DFT results

rev-vdW-DF2 predicts that adsorbed Ti(CH$_{3}$CH(CH$_{2}$)CH$_{3}$)I3 on the aluminum-terminated (110) surface of Al$_{3}$Ti has a maximum Ti–I bond distance in the adsorbate of 2.95 angstrom. rev-vdW-DF2 gives Ti(CH3C(CH2)CH3)I3 adsorbed on Al-terminated γ-TiAl(110) (remark: some starts fell apart, so it may be short-lived) a maximum Ti–I bond distance in the adsorbate of 2.99 angstrom.